Simulation summary

charge-compensated La/Ce co-doped polar orthorhombic ZrO₂ (Pca2_1) with La on 6.25% and Ce on 3.12% of cation sites and vacancies on 1.56% of O sites (stress-free, Zr₂₉La₂CeO₆₃ SQS supercell, one configuration) was studied in r²SCAN+rVV10, where its volume per cation equals 34.81 Å3 and its mean polar displacement of the anions from their fluorite sites equals 0.261 Å.
Pca2₁ ZrO₂ with 6.25% Sc on cation sites, compensated by vacancies on 1.56% of O sites (in-plane lattice fixed to the polar phase's (111) plane at -1% biaxial strain, most stable orientation of this phase, one Zr₃₀Sc₂O₆₃ special quasirandom structure) was studied in r²SCAN+rVV10, where its volume per cation equals 33.53 Å3 and its σ_∥ (mean in-plane stress, tensile positive) equals -3.6 GPa.
Within r²SCAN+rVV10, wz-AlN:Zn,Si with 8.33% Zn and 8.33% Si as percentages of all cation sites ((0001) epitaxial film, +3% biaxial strain, alloy modeled by one Al₄₀Zn₄Si₄N₄₈ SQS, polarization reversal of 48 formula units along the lowest path found without constraints) is found to have a V/N_cation at the transition state of 21.81 Å3, a c/a ratio at the saddle point of 1.546 and a computed energy gap (at the transition state) of 3.28 eV.
Within r²SCAN+rVV10, wurtzite GaN with Mg on 6.25% of the cation sites and compensating vacancies on 2.08% of the N sites (stress-free, one quasi-random Ga45Mg3N47 cell, lowest unconstrained path found for polarization reversal in 48 formula units) is found to have a V/N_cation at the transition state of 23.49 Å3, a c/a ratio at the saddle point of 1.640 and a computed energy gap (at the transition state) of 1.23 eV.
Ca-doped polar orthorhombic (Pca2_1) Hf₀.₅Zr₀.₅O₂ with Ca on 3.12% of cation sites, compensating vacancies on 1.56% and uncompensated vacancies on 1.56% of the O sites (zero stress, single Zr₁₆Hf₁₅CaO₆₂ SQS, homogeneous polarization switching via Pbcm, O ions crossing the cation planes) was studied in r²SCAN+rVV10, where its V/N_cation at the transition state equals 32.78 Å3 and its computed energy gap (at the transition state) equals 1.39 eV.
Pca2₁ HfO₂ ((111) growth plane, -3% biaxial strain) was studied in r²SCAN+rVV10, where its volume per cation equals 31.93 Å3, its mean polar displacement of the anions from their fluorite sites equals 0.305 Å and its σ_∥ (mean in-plane stress, tensile positive) equals -14.4 GPa.
Y-doped wurtzite AlN with Y on 16.7% of cation sites, filling adjacent (0001) planes one after another (mechanically free, Al₄₀Y₈N₄₈ cell, homogeneous polarity inversion along the layered hexagonal pathway) was studied in r²SCAN+rVV10, where its V/N_cation at the transition state equals 22.06 Å3, its c/a ratio at the saddle point equals 1.241 and its computed energy gap (at the transition state) equals 2.87 eV.
Within r²SCAN+rVV10, wurtzite AlN with zirconium substituted on 6.25% of cation sites and a compensating cation-vacancy concentration of 2.08% of cation sites ((0001) film, equibiaxial strain +3%, one SQS realization, cell contents Al₄₄Zr₃N₄₈) is found to have a volume per cation of 22.05 Å3, a c-to-a ratio of 1.493, a ⟨u⟩ of 0.3986 and a σ_∥ (mean in-plane stress, tensile positive) of 11.4 GPa.
Within r²SCAN+rVV10, Pca2₁ Hf₀.₅Zr₀.₅O₂ with 12.5% Sb on cation sites, compensated by vacancies on 3.12% of O sites (zero stress, single Hf₁₄Zr₁₄Sb₄O₆₂ SQS, homogeneous polarization switching via Pbcm, O ions crossing the cation planes) is found to have a V/N_cation at the transition state of 33.52 Å3 and a computed energy gap (at the transition state) of 2.64 eV.
Within r²SCAN+rVV10, the antipolar o-phase of Hf₀.₅Zr₀.₅O₂ with space group P 2_1/b 2_1/c 2_1/a (Pbca) (in-plane lattice fixed to the polar phase's (111) plane at +1% biaxial strain, most stable orientation of this phase, one Hf₁₆Zr₁₆O₆₄ special quasirandom structure) is found to have a volume per cation of 33.74 Å3 and a σ_∥ (mean in-plane stress, tensile positive) of 4.9 GPa.
Within r²SCAN+rVV10, the tetragonal P42/nmc phase of ZrO₂ with 3.12% of the O sublattice left vacant without charge compensation (Zr₃₂O₆₂ cell, energetically most favorable orientation of this phase when held to the polar phase's (001) plane at +2% equibiaxial strain) (remark: the atoms moved further after the cell was relaxed, which leaves some stress) is found to have a volume per cation of 34.86 Å3 and a σ_∥ (mean in-plane stress, tensile positive) of 7.9 GPa.
ZrO₂ (Pca2₁) doped with Ti at 6.25% of the cation sublattice ((001) film, equibiaxial strain -1%, one SQS realization, cell contents Zr₃₀Ti₂O₆₄) was studied in r²SCAN+rVV10, where its volume per cation equals 33.14 Å3, its mean polar displacement of the anions from their fluorite sites equals 0.294 Å and its σ_∥ (mean in-plane stress, tensile positive) equals -4.5 GPa.